Computed values

Crystal; System; Functional; Result
gas-phase ligand exchange between WOCl4 and Al(CH3)3 to form WO(CH3)Cl3 and Al(CH3)2Cl; -; ωB97X-D3(BJ); "W-C distance (new bond in the first product) 2.14 Å; W-C Mayer bond order (new bond in the first product) 1.02; Hirshfeld charge on the W in the first product 0.69 e; Al-Cl distance (new bond in the second product) 2.11 Å; Al-Cl Mayer bond order (new bond in the second product) 1.14; Hirshfeld charge on the Al in the second product 0.58 e"
transition state of the gas-phase ligand exchange WH2Cp2 + AlH3 → WH3Cp + AlH2Cp; elementary step 1/2, S = 1 spin surface; ωB97X-D3(BJ); "W-C distance (bond that the reaction breaks) 2.22 Å; W-C Mayer bond order (bond that the reaction breaks) 1.48; Al-H distance (bond that the reaction breaks) 1.76 Å; Al-H Mayer bond order (bond that the reaction breaks) 0.45; W-H distance (bond that the reaction forms) 1.80 Å; W-H Mayer bond order (bond that the reaction forms) 0.52"
gaseous W(tBu)Cl5; name: (tert-butyl)pentachlorotungsten; ωB97X-D3(BJ); "W-C distance (center to ligand) 2.212 Å; shortest W-Cl distance (center to ligand) 2.260 Å; longest W-Cl distance (center to ligand) 2.346 Å; smallest C-W-Cl angle 77 degrees; largest C-W-Cl angle 156 degrees; smallest Cl-W-Cl angle 78 degrees"
gaseous W(vinyl)F5⁻; doublet, anion of: pentafluoro(vinyl)tungsten; ωB97X-D3(BJ); "W-C distance (center to ligand) 2.137 Å; shortest W-F distance (center to ligand) 1.865 Å; longest W-F distance (center to ligand) 1.961 Å; smallest C-W-F angle 85 degrees; largest C-W-F angle 173 degrees; smallest F-W-F angle 88 degrees"
gaseous W(C6H6)⁺; doublet, cation of: (benzene)tungsten; ωB97X-D3(BJ); W-C distance (center to ligand) 2.150 Å
gaseous W(CO)(N2)⁺; sextet, cation of: carbonyl(dinitrogen)tungsten; ωB97X-D3(BJ); "W-C distance 2.130 Å; W-N distance (center to ligand) 2.214 Å; C-W-N angle 180 degrees"
gas-phase protolysis WH2Cp2 + HCOOH → WH2(HCOO)Cp + CpH; -; ωB97X-D3(BJ); "W-C distance (reacting bond in the first reactant) 2.22 Å; W-C Mayer bond order (reacting bond in the first reactant) 2.46; Hirshfeld charge on the W in the first reactant 0.17 e; H-O distance (reacting bond in the second reactant) 0.97 Å; H-O Mayer bond order (reacting bond in the second reactant) 0.95"
gaseous WPhCl5⁻; doublet, anion of: pentachloro(phenyl)tungsten; ωB97X-D3(BJ); "W-C distance (center to ligand) 2.182 Å; shortest W-Cl distance (center to ligand) 2.297 Å; longest W-Cl distance (center to ligand) 2.389 Å; smallest C-W-Cl angle 86 degrees; largest C-W-Cl angle 180 degrees; smallest Cl-W-Cl angle 89 degrees"